First-principles data

formula  case  theory  remark  transition level above valence band of amorphous Al2O3 (0/-1) [eV]  transition level above valence band of amorphous Al2O3 (-1/-2) [eV]
interstitial O near the interface of amorphous Al2O3 on amorphous SiO2  0.3 Å into the amorphous SiO2 from interface 2, bonded to 1 Al + 1 O + 1 Si at charge 0, bonded to 3 Al at charge -2  DFT-r2SCAN  one site in one model; a metastable level in HSE06; its depth differs with its charge; the same calculation in HSE06 missed its lab check  1.06  0.91